Simulation summary

Formula & Functional & new Hf–H bond length in the first product [angstrom] & Mayer bond order of the new Hf-H bond in the first product & net atomic charge of Hf in the first product by Hirshfeld partitioning [e] & Length of the newly formed Al–O bond in the second product [angstrom] & Al-O Mayer BO (bond formed, product 2) & Hirshfeld charge at the Al center of the second product [e] \\
\hline
gas-phase ligand exchange between HfH(CH$_3$O)$_3$ and AlH$_3$ to form HfH$_2$(CH$_3$O)$_2$ and AlH$_2$(CH$_3$O) & ωB97X-D3(BJ) & 1.87 & 0.95 & 0.74 & 1.69 & 1.17 & 0.56 \\